Computed values

Crystal & Space group & System & Functional & Remark & Result \\
\hline
F_O-doped TiO$_2$ anatase (I41/amd) at 0.781% O-site occupancy (4.6×10^20 cm^-3) & - & periodic array of neutral dopants, at the undoped r2SCAN lattice, no spin-orbit coupling & LAK on r2SCAN geometries & not checked against measurements & E$_F$ − E$_{CBM}$ 0.201 eV \\
N on O's site with added F near the interface of amorphous SiO2 on amorphous InGaZnO4 (model 2) & - & 3.5 Å into the amorphous InGaZnO4 from interface 1 & HISS & one site in one model; includes a wider rearrangement of the stack; an unsure charge correction; the same calculation in HSE06 missed its lab check & (+6/+4) charge transition level above the a-InGaZnO$_4$ VBM 1.05 eV \\
amorphous ternary oxide containing gallium and zinc in a mole ratio of 1 to 2 & - & Zn atom (neighbours O at 1.92, 2.01 and 2.02 Å; H at 1.74 Å; nearest metal Zn at 2.60 Å; 1.74 Å from the defect) at an O vacancy holding one H (charge -1; as H on metal; the missing O was bonded to 1 Ga and 3 Zn; nearest metals Zn at 1.3 Å, Ga at 1.7 Å, Zn at 2.0 Å, Zn at 2.1 Å and Zn at 3.2 Å) & r2SCAN & such values missed their lab check; a learned potential made the glass; it may ionize in a larger cell; metals trap two of the electrons, and in HSE06 such forms are almost never as stable as charge +1 & C_Q (e²qQ/h) of ⁶⁷Zn -17.8 MHz; EFG asymmetry parameter η 0.89 \\
bond-switch-generated a-SiO$_2$ of normal density & - & reaction Si-O + H2 → Si-H + H-O of one molecule with one Si-O bond, at one 1.62 Å bond picked as typical, with the attacked Si bonded to 4 O, and the leaving O to 2 Si at an angle of 127° to the bond & PBE0-D3(BJ) on r2SCAN+rVV10 geometries & the same calculation in r2SCAN+rVV10 missed its lab check on reaction energies; the glass is a bond-switching model & ΔE$_{rxn}$ (vs. free molecule + empty glass, negative = favourable) 1.60 eV \\
polar orthorhombic (Pca21) HfO2 with Si on 3.12% of the cation sites and Sn on 3.12% of the cation sites & - & stress-free, one quasi-random Hf30SiSnO64 cell, uniform polarization reversal with oxygen crossing the cation planes, through Pbcm & HSE06 on r2SCAN+rVV10 geometries & not checked against measurements & ferroelectric switching energy barrier 209.0 meV per formula unit \\
amorphous oxide with a metal composition of In:Ga:Zn = 10:1:1 & - & O vacancy (charge +2) & r2SCAN & not checked against measurements; a learned potential made the glass; with the core hole its sign may differ; some sites aren't minima in HSE06; some sites include a lasting rearrangement of the glass & site-to-site 1σ variation in the initial-state O 1s CLS for 33 sites, each an average over O within 4 Å of the defect, relative to the same atoms without the defect 0.11 eV \\
polar orthorhombic (Pca21) HfO$_2$ with Ca on 6.25% of the cation sites and W on 6.25% of the cation sites & - & stress-free, one quasi-random Hf28Ca2W2O64 cell, single domain, axis 1 the long one and 3 along the polarization as counted from fluorite & r2SCAN & not checked against measurements & piezoelectric tensor component d$_{33}$ -1.7 pm/V; piezoelectric tensor component d$_{31}$ -5.9 pm/V; piezoelectric tensor component d$_{32}$ -1.6 pm/V; piezoelectric tensor component d$_{15}$ -4.1 pm/V; piezoelectric tensor component d$_{24}$ 7.1 pm/V; clamped-film piezoelectric coefficient d33,f along c -3.70 pm/V \\
free-standing ZrO$_2$ slab (parent phase: antipolar orthorhombic Pbca, orientation: (001), cation layers: 6) & - & indexed on a 10.1 × 5.3 × 5.1 Å cell, bare, doped with 2 Gd for Zr and 1 O vacancy per 53 Å² cell, dopants in the outermost cation layer & r2SCAN on r2SCAN+rVV10 geometries & the same calculation in r2SCAN+rVV10 missed its lab check; includes a lasting rearrangement of the host; the doped film is only metastable with the dopants in the middle; includes a rearrangement of a face with the dopants in the middle & seg. energy w.r.t. mid-slab (favorable if negative) -0.576 eV per Gd \\
Rh & Fm-3m & step along [1-12] on the (110) surface, unreconstructed, one layer high, from the vicinal (7 5 -1) surface with terraces 6.5 Å wide & RPBE on rescaled PBEsol geometries & the same calculation in r2SCAN+rVV10 missed its lab check & step formation energy E$_{step}$ per unit cell along the step 235 meV; E$_{step}$ per unit length 49.8 meV/Å \\
baddeleyite (O$_2$Zr) & - & silicon–titanium defect pair ($\mathrm{Si_{Zr}}$–$\mathrm{Ti_{Zr}}$), charge +1, spin 1/2, about C1 symmetry, nucleus: O with 3 Zr at 2.12 to 2.24 Å and 1 O at 2.14 Å, with the most spin & PBEsol on HSE06 geometries & a lower, rearranged state exists & ¹⁷O A$_{iso}$ -55.0 MHz; uniaxial hyperfine constant b of the oxygen-17 nucleus (A∥ = a + 2b) -75.7 MHz; C$_Q$(¹⁷O) -6.68 MHz; N↑ − N↓ in the atom's Voronoi cell 0.486 electrons \\
hexagonal La$_2$O$_3$ & - & yttrium atom occupying a lanthanum lattice site ($\mathrm{Y_{La}}$), charge -1, spin 1/2, about Cs symmetry, nucleus: La with 7 O at 2.37 to 2.86 Å, with the most spin & DD-PBE0 on HSE06 geometries & hardly checked against measurements for such a metal; the defect's images may have set the spin's place; the orbital term is left out, and may be large; the isotropic part lacks core polarization & A$_{iso}$(¹³⁹La) -9.27 MHz; axial component T of the ¹³⁹La A-tensor (A∥ = a$_{iso}$ + 2T) 5.16 MHz \\
reaction Zr(C2H5)CpCl2* → ZrCpCl2* + C2H5* on Al-terminated D023-ZrAl3(110) & - & - & harmonic transition-state theory on r2SCAN+rVV10//rev-vdW-DF2 & the same calculation in rev-vdW-DF2 missed its lab check on barriers; a bond is so stretched that an adsorbate may be little more than its pieces & log10 of the forward rate coefficient in s⁻¹ at 200 °C 12.2; log10 of the forward rate coefficient in s⁻¹ at 300 °C 12.3; log10 of the forward rate coefficient in s⁻¹ at 400 °C 12.3 \\